hydroxyl-terminated wurtzite ZnO(0001) with bridging OH at a surface density of 5.6 nm⁻², surface Zn atom (bonded to 4 O; 1.4 Å below the adsorbate-free surface's top heavy atom) beside the adsorbed product of the step OH* + NH3 → NH2* + H2O, coverage 0.92 per nm² by PBEsol ΔSCF on r2SCAN+rVV10 geometries (remark: the slab has an unscreened polarization field; the slab's own field lowers the top's lines by roughly 0.2 eV against the substrate's; the product may have lower forms) -> Zn 2p3/2 binding energy shift relative to the substrate peak 0.61 eV